Simulation summary

crystal; space group; case; theory; remark; result; lab value
In₅YCa₄(110) surface; P4/mmm, tetragonal; 5.4 Å thin film; r2SCAN; -; E_vac − E_F 3.23 eV; -
Al₂NiNb; I4̄m2, tetragonal; -; r2SCAN; -; "cell length a 3.784 angstrom; c-axis length 8.116 angstrom; ρ_calc 5.873 g/cm³; avg. NN distance r_NN 2.676 angstrom; shortest interatomic distance 2.676 angstrom"; -
WO3; P-421m; Co substituting for W, 1 in 8; HSE06; -; "calculated widest band gap in the vicinity of the Fermi level 0.895 eV; calculated HOMO-LUMO energy gap ΔE_HL 0.624 eV; total spin magnetic moment of the cell 3 Bohr magnetons; highest spin magnetic moment among all atomic sites 1.073 Bohr magnetons"; undoped WO3 (phase not stated): band gap = 2.8 eV (indirect, approximate)
TiFe₃Bi₃PbO₁₂; P1, triclinic; neutral O vacancy defect (site 6 of 12), 40-atom host supercell; vdW-DF-cx; not the ground state; "total spin magnetic moment of the cell 28 Bohr magnetons; highest spin magnetic moment among all atomic sites 3.909 Bohr magnetons"; -
Ni₂Nb₂GeSi; P4mm, tetragonal; Ta atom occupying a Nb lattice site (next to 4 Ge, 4 Nb, 4 Ni and 1 Si), 1 out of 8; optB88-vdW; -; density of states N(E) averaged over approximately E_F ± 0.4 eV 0.714 states/eV per atom; -
Mo₃Ti₃Ge₂Si(101̄0) surface; P6̄2m, hexagonal; 12.0 Å thin film; optPBE-vdW; -; E_vac − E_F 4.35 eV; -
ordered In₀.₅Al₀.₅As; Amm2, orthorhombic; -; r2SCAN; -; "cell length a 16.02 angstrom; b lattice parameter 5.321 angstrom; c-axis length 5.964 angstrom"; -
HfRh6Sb; P4/mmm; -; HSE06; -; density of states N(E) averaged over approximately E_F ± 0.4 eV 0.446 states/eV per atom; -
CdMgSSe; Pmc2₁, orthorhombic; Bi atom occupying a S lattice site, 1 out of 8; PBEsol; -; "total spin magnetic moment of the cell 1 Bohr magnetons; highest spin magnetic moment among all atomic sites 0.300 Bohr magnetons"; -
Ga₂PdY(010) surface; Cmcm, orthorhombic; 10.0 Å thin film; HSE06; doubtful: it includes the strain energy of another functional's geometry; surface formation energy 1.24 J/m²; -
α-gallia; -; Fe atom occupying a Ga lattice site, 1 out of 16; HSE06; -; "calculated widest band gap in the vicinity of the Fermi level 4.124 eV; calculated HOMO-LUMO energy gap ΔE_HL 4.124 eV; total spin magnetic moment of the cell 5 Bohr magnetons; highest spin magnetic moment among all atomic sites 4.137 Bohr magnetons"; undoped Ga2O3 (α, corundum, R-3c): band gap = 5.1 eV
PtSc₆Te₂(101̄0) surface; P6̄2m, hexagonal; 6.7 Å thin film; LDA; -; density of states N(E) averaged over approximately E_F ± 0.2 eV 1.400 states/eV per atom; -
Sc2InN3; C2/c; (010) surface, 14.4 Å film; HISS; -; valence band maximum below the vacuum level 4.96 eV; -
ScGeTe₃; -; isolated sheet; r2SCAN; -; density of states N(E) averaged over approximately E_F ± 0.4 eV 0.389 states/eV per atom; -
AgLaMg₂; F4̄3m, cubic; Al atom occupying a Mg lattice site (next to 4 Ag and 4 Mg), 1 out of 16; r2SCAN; -; "cell length a 7.295 angstrom; average distance from the impurity site to the 8 nearest atoms 3.142 angstrom; change in cell volume per atom -1.126 %"; -
Mo3B2; P4/mbm; Pd substituting for Mo (6-fold site), 1 in 18; optB88-vdW; doubtful: it includes the strain energy of another functional's geometry; ΔE_sub 1.74 eV; -
Bi₃Pd₁₂Cr; P4/mmm, tetragonal; neutral Pd antisite on the Bi site (site 2 of 2), 32 atoms per supercell, pure elements as reference; PET-OMat-S (machine-learned potential); -; energy of formation 0.58 eV; -
Mg3H4Si2O9; P31m; sheet, 2 layers; HSE06+D3; -; "thickness t measured between outermost atomic centres 12.68 angstrom; mean interlayer spacing ⟨d⟩ 7.421 angstrom"; -
potassium indium double tungstate; P3̄m1, trigonal; neutral O interstitial, 36 atoms per supercell, pure elements as reference; r2SCAN; -; energy of formation 1.02 eV; -
Cd5Zn2S7; Cm; neutral Cd vacancy (site 3 of 5), 28-atom cell; HSE06; -; "calculated widest band gap in the vicinity of the Fermi level 2.327 eV; calculated HOMO-LUMO energy gap ΔE_HL 0.000 eV"; -
CuAl2-type iron digermanide; -; -; PBEsol+DMFT; -; "maximum long-time d-shell magnetic moment in the paramagnetic phase 0.912 Bohr magnetons; maximum equal-time d-shell moment 1.890 Bohr magnetons"; -
Y2Pd4Ga3Ge; P-4m2; neutral Pd vacancy (site 3 of 3), 30-atom cell, from the pure elements; PBEsol; -; energy of formation 1.51 eV; -
MgCd5S2Se4; R3; neutral Cd vacancy (next to 4 Se), 24-atom cell; r2SCAN; -; "average outward breathing displacement of the defect's nearest neighbours -0.158 angstrom; maximum host-atom displacement 0.225 angstrom"; -
Ni₂PdCo(110) surface; P4/mmm, tetragonal; 9.1 Å thin film; rVV10; -; "density of states N(E) averaged over approximately E_F ± 0.2 eV 1.303 states/eV per atom; DOS spin polarization near E_F -71.55 %; highest spin magnetic moment among all atomic sites 1.915 Bohr magnetons"; -
GaCo₆MgC₂; Fm3̄m, cubic; -; v2-sregTM; -; "density of states N(E) averaged over approximately E_F ± 0.4 eV 0.636 states/eV per atom; DOS spin polarization near E_F 1.94 %; highest spin magnetic moment among all atomic sites 0.848 Bohr magnetons"; -
GaZnAgSe₃; Cm, monoclinic; neutral Ga antisite on the Ag site, 36-atom host supercell; r2SCAN; -; "average outward breathing displacement of the defect's nearest neighbours 0.002 angstrom; maximum host-atom displacement 0.333 angstrom"; -
Co3PtNi3; P63/m; (0001) surface, 6.1 Å film; HSE06; -; "density of states N(E) averaged over approximately E_F ± 0.2 eV 0.195 states/eV per atom; DOS spin polarization near E_F 12.48 %; highest spin magnetic moment among all atomic sites 2.340 Bohr magnetons"; -
Ir₂SrGe₂(100) surface; I4/mmm, tetragonal; 6.3 Å thin film; HISS; -; calculated VBM–CBM gap 0.00 eV; -
MoWSeTe₃; P3m1, trigonal; Fe atom occupying a Mo lattice site (site 1 of 2), 1 out of 6; r2SCAN+rVV10; -; "total spin magnetic moment of the cell 1.994 Bohr magnetons; highest spin magnetic moment among all atomic sites 2.352 Bohr magnetons"; -
LiYS2; I41/amd; (100) surface, 10.8 Å film; HSE06; -; surface formation energy 0.47 J/m²; -
La₄Ba₂As₃N₂; I4/mmm, tetragonal; neutral La vacancy defect, 33 atoms per supercell, pure elements as reference; PET-OMAD-S (machine-learned potential); -; energy of formation 1.73 eV; -
RhIr₂RuLa₆; R3, rhombohedral; Y atom occupying a La lattice site (site 2 of 2), 1 out of 18; HSE06; -; density of states N(E) averaged over approximately E_F ± 0.4 eV 0.459 states/eV per atom; -